## orthorhombic AgMgRbTe2 [Cmme]
DFT-LDA results
formation energy: -0.68 eV atom⁻¹

## cubic Pd12Re [Im-3]
PET-OMat-S (machine-learned potential) results
formation energy: 0.05 eV atom⁻¹